When LiLu4AlSe8 (F-43m) (+2.4% biaxial strain in the (110) plane, other dimensions held) is calculated with GGA-PBEsol, the avg. NN distance r$_{NN}$ is 2.587 angstrom, the minimum distance from Lu to its nearest neighbors is 2.721 angstrom and the distance from Lu to its farthest first-shell neighbor is 2.913 angstrom.